[PBEsol ΔSCF on r2SCAN+rVV10 geometries] (101) surface of α-cristobalite SiO2 with a single-silanol density of 4.9 nm⁻², C atom (in CH4InO; bonded to 3 H and In) of the adsorbed product of the step O-InMe2* + H2O → O-InMe(OH)* + CH4 (earlier: InMe3 binds at O-H and loses Me as CH4), coverage 0.61 per nm² (remark: its lab check passed, but had no case like this; the product may have lower forms): C 1s core-electron binding energy (CEBE) from the adsorbate-free substrate's vacuum level on a scale anchored to one measured line = 290.26 eV